DFT results

| Crystal | Case | Functional | Remark | Total-energy change from separated reactants to separated products [eV] |
|---|---|---|---|---|
| Si_3≡Si• centre near the interface of SiO<sub>2</sub> on Si<sub>0.75</sub>Ge<sub>0.25</sub>(001) strained to Si | 0.8 Å into the Si0.75Ge0.25 from interface 2, total charge 0, reaction: Si• + HCl → Si-Cl + H | HISS | one path at one site in one model; not checked against measurements | 1.14 |
| Si3≡Si• dangling bond near the HfO<sub>2</sub>/Si(001) interface | 0.6 Å into the Si from interface 1, the upper (001) face of Si against HfO2, total charge 0, reaction: Si• + HF → Si-F + H | RPBE | one path at one site in one model; an end point may not be fully relaxed; not checked against measurements | 0.95 |
| SiO<sub>2</sub> layer on Si<sub>0.5</sub>Ge<sub>0.5</sub>(001) strained to match silicon in-plane | Si dangling bond (backed by two Si and one Ge, a centre of the Pb family) near the interface, 0.9 Å into the Si0.5Ge0.5 from interface 1, total charge 0, reaction: Si• + HF → Si-F + H | r²SCAN+rVV10 | one path at one site in one model; an end point may not be fully relaxed; not checked against measurements | 0.19 |
| a Si dangling bond (backed by two Si and one O) near the interface of HfSiO4 on Si(001) | 0.6 Å into the Si from interface 2, the lower (001) face of Si against HfSiO4, total charge 0, reaction: Si• + HCl → Si-Cl + H | DFT-r2SCAN | one path at one site in one model; an end point may not be fully relaxed; not checked against measurements | 0.86 |